MACE-MPA-0 (machine-learned potential) run on cubic InFeBa2O6 [Fm-3m] (remark: not the ground state) finished: lowest Γ-point phonon frequency excluding acoustic modes (imaginary reported as negative) = 92.87 cm^-1
DFT-r2SCAN run on BaZrN2 [P4/nmm], at 8 GPa finished: lowest Γ-point phonon frequency excluding acoustic modes (imaginary reported as negative) = 86.68 cm^-1, average ε_∞ = 6.970, long-wavelength index of refraction (isotropic average) = 2.640
DFT-PBEsol run on tetragonal AlIrPt2Co2 [P4mm] finished: lowest Γ-point phonon frequency excluding acoustic modes (imaginary reported as negative) = 74.81 cm^-1
MACE-MPA-0+D3(BJ) (machine-learned potential) run on hexagonal CdCsSb [P6_3/mmc] finished: lowest Γ-point phonon frequency excluding acoustic modes (imaginary reported as negative) = 28.68 cm^-1
rev-vdW-DF2 run on tetragonal AuTa [P4/nmm] finished: lowest Γ-point phonon frequency excluding acoustic modes (imaginary reported as negative) = 51.35 cm^-1
DFT-PBEsol run on orthorhombic Ni2AuAgSr2Si4 [C222] finished: lowest Γ-point phonon frequency excluding acoustic modes (imaginary reported as negative) = 58.07 cm^-1
DFT-r2SCAN run on rhombohedral Pd3Si2 [R-3m] finished: lowest Γ-point phonon frequency excluding acoustic modes (imaginary reported as negative) = 60.46 cm^-1
DFT-HSE06 run on orthorhombic Co2Ca2BSi [Immm], -1% (100) biaxial strain finished: lowest Γ-point phonon frequency excluding acoustic modes (imaginary reported as negative) = 99.72 cm^-1
DFT-PBEsol run on monoclinic Mg3RbKGeP4 [P2], uniaxially strained by -2.4% along [001] finished: lowest Γ-point phonon frequency excluding acoustic modes (imaginary reported as negative) = 58.12 cm^-1
DFT-HSE06 run on orthorhombic VMgO3 [Cmcm], uniaxially strained by -2% along [001] finished: lowest Γ-point phonon frequency excluding acoustic modes (imaginary reported as negative) = 102.6 cm^-1
DFT-PBEsol run on CaMg2NP [P4/mmm] finished: lowest Γ-point phonon frequency excluding acoustic modes (imaginary reported as negative) = -134.1 cm^-1, onset of the high-absorption region (α ≥ 10/μm) = 1.534 eV, reflectance at 589 nm = 33.34 %, real refractive index (589 nm) = 3.602, optical extinction coefficient at a wavelength of 589 nm = 0.659, real refractive index (193 nm) = 1.404
DFT-PBEsol run on hexagonal TiS (titanium monosulfide) [P-6m2] finished: lowest Γ-point phonon frequency excluding acoustic modes (imaginary reported as negative) = 345.7 cm^-1
DFT-r2SCAN run on hexagonal Pt5W [P-62m], uniaxially strained by +3% along [1-100] finished: lowest Γ-point phonon frequency excluding acoustic modes (imaginary reported as negative) = 66.26 cm^-1
AM05 run on trigonal Be2LiNaSb2 [P-3m1], uniaxially strained by +3.6% along [11-20] finished: lowest Γ-point phonon frequency excluding acoustic modes (imaginary reported as negative) = 48.27 cm^-1
DFT-PBEsol run on rhombohedral Al2In3As5 [R3m] finished: lowest Γ-point phonon frequency excluding acoustic modes (imaginary reported as negative) = 32.98 cm^-1, direction-averaged lattice contribution to the thermal conductivity at 300 K = 14.60 W/(m K), κ_ph(300 K) perpendicular to the c axis = 17.46 W/(m K), orientation-averaged phonon thermal conductivity at 300 K for isotopically pure material = 14.61 W/(m K)
LC-ωPBE run on monoclinic lutetia finished: lowest Γ-point phonon frequency excluding acoustic modes (imaginary reported as negative) = 69.41 cm^-1
DFT-r2SCAN run on orthorhombic Sn7C [Pmm2] finished: lowest Γ-point phonon frequency excluding acoustic modes (imaginary reported as negative) = 37.28 cm^-1
DFT-PBEsol run on hexagonal CoMnGe [P6_3/mmc], uniaxially strained by +1.5% along [11-20] finished: lowest Γ-point phonon frequency excluding acoustic modes (imaginary reported as negative) = 99.41 cm^-1
PET-OMat-S (machine-learned potential) run on NiAu8 [I4/mmm] finished: lowest Γ-point phonon frequency excluding acoustic modes (imaginary reported as negative) = 50.58 cm^-1
DFT-r2SCAN run on tetragonal VAgBaNaSe4 [I-4] finished: lowest Γ-point phonon frequency excluding acoustic modes (imaginary reported as negative) = 20.66 cm^-1
MACE-MPA-0 (machine-learned potential) run on monoclinic Cs2CN2 [C2/m] finished: lowest Γ-point phonon frequency excluding acoustic modes (imaginary reported as negative) = 43.70 cm^-1
PET-OMAD-S (machine-learned potential) run on MnP-type tungsten phosphide, +3% (001) biaxial strain finished: lowest Γ-point phonon frequency excluding acoustic modes (imaginary reported as negative) = 121.1 cm^-1
rVV10 run on 1T-vanadium diselenide [P-3m1], -0.8% (0001) biaxial strain finished: lowest Γ-point phonon frequency excluding acoustic modes (imaginary reported as negative) = 136.4 cm^-1
DFT-r2SCAN run on hexagonal Cu2Sr [P6/mmm] finished: lowest Γ-point phonon frequency excluding acoustic modes (imaginary reported as negative) = 115.3 cm^-1
DFT-r2SCAN run on monoclinic AuAsTe4 [C2/m] finished: lowest Γ-point phonon frequency excluding acoustic modes (imaginary reported as negative) = 12.74 cm^-1
DFT-HSE06 run on Ru3Pt [Pm-3m], on the lattice of Fe3Pt finished: lowest Γ-point phonon frequency excluding acoustic modes (imaginary reported as negative) = 143.6 cm^-1
DFT-r2SCAN run on tetragonal Pd2NbTi [P4/mmm] finished: lowest Γ-point phonon frequency excluding acoustic modes (imaginary reported as negative) = 107.0 cm^-1
PET-MAD-S 1.6 (machine-learned potential) run on tetragonal ZnTl2F4 [I4/mmm] finished: lowest Γ-point phonon frequency excluding acoustic modes (imaginary reported as negative) = 36.44 cm^-1
PET-OMAD-S (machine-learned potential) run on cubic Cu3Ga [Pm-3m] finished: lowest Γ-point phonon frequency excluding acoustic modes (imaginary reported as negative) = 152.7 cm^-1
DFT-PBEsol run on orthorhombic ZnRuMg2 [Imm2] finished: lowest Γ-point phonon frequency excluding acoustic modes (imaginary reported as negative) = 94.88 cm^-1, λ = 0.373, electron mean free path (EMFP) at 300 K = 6.873 nm
PET-OMat-S (machine-learned potential) run on orthorhombic Ca2GeO4 (calcium orthogermanate) [Fddd] finished: lowest Γ-point phonon frequency excluding acoustic modes (imaginary reported as negative) = 104.1 cm^-1, direction-averaged lattice contribution to the thermal conductivity at 300 K = 5.448 W/(m K), orientation-averaged phonon thermal conductivity at 300 K for isotopically pure material = 5.493 W/(m K); vs experiment: Ca2GeO4 (cunyite, Pnma): thermal conductivity = 0.03 W/(cm K) (298 K, Cr4+-doped laser crystal)
DFT-r2SCAN run on Rb2SeBr4I2 [C2/m] finished: lowest Γ-point phonon frequency excluding acoustic modes (imaginary reported as negative) = 18.72 cm^-1, average ε_∞ = 4.622, long-wavelength index of refraction (isotropic average) = 2.150